Calculated properties

* Hf3Zr6Ti3Fe2Se4 (space group P31m, No. 157): AM05 (remark: doubtful: it includes the strain energy of another functional's geometry) energy of mixing from Hf3Zr3FeSe2 and Zr3Ti3FeSe2 in the P31m structure 29.32 meV/atom